compound, space group, system, functional, remark, result
triclinic In4Ga3As2Sb5, P1, "neutral vacant In site (site 2 of 4), periodic cell with 28 atoms", GGA-PBEsol, -, electronic density of states near the Fermi level (within about 0.4 eV) 0.463 states/eV per atom
(001) tetragonal VW2 surface, I4/mmm, d_slab = 18.5 Å, DFT-LDA, -, WF 3.86 eV
orthorhombic HfSe5, Cmcm, -, optB88-vdW, -, formation enthalpy -0.69 eV per atom
(10-11) rhombohedral Ta7Rh6 surface, R-3m, d_slab = 8.8 Å, GGA-PBEsol, -, electronic density of states near the Fermi level (within about 0.2 eV) 1.148 states/eV per atom
Sb2CrS6, C2/m, -, DFT-LDA, -, magnetization M 0.25 Bohr magnetons per atom
(11-20) hexagonal CaAlAsO surface, P63mc, d_slab = 7.8 Å, r2SCAN+D3(BJ), -, surface formation energy 1.06 J/m2
orthorhombic Ca5Zn2Sb, Fmmm, "neutral vacant Zn site (site 1 of 2), relative to the pure elements, supercell of 32 atoms", r2SCAN+SOC, doubtful: it includes the strain energy of another functional's geometry, defect formation energy 0.84 eV
orthorhombic Zn4N2HF, F222, -, r2SCANh, -, computed energy band gap 2.68 eV
(110) orthorhombic Ni2Zr2Ge3 surface, Cmcm, d_slab = 7.6 Å, GGA-PBEsol, -, electronic density of states near the Fermi level (within about 0.2 eV) 0.709 states/eV per atom
(001) orthorhombic ZrCoSi surface, Pnma, d_slab = 10.6 Å, GGA-PBEsol, -, electronic density of states near the Fermi level (within about 0.2 eV) 0.867 states/eV per atom
(110) tetragonal ordered Mg0.5Zn0.5Pd surface, P4/mmm, d_slab = 6.2 Å, DFT-LDA, -, WF 4.19 eV
orthorhombic BaBF5, Pmn21, -, r2SCAN meta-GGA, -, conduction-band effective mass 0.59 m0